DFT results

crystal  space group  case  theory  density of states within about 0.4 eV of the Fermi level [states/eV per atom]
Sn₃Pd₂IrLa₃  P-62m, No. 189  neutral Pd on the La site, 27-atom cell  r2SCAN  0.496
CuAuPdY₃Mg₃  P3, No. 143  -  HSE06  0.644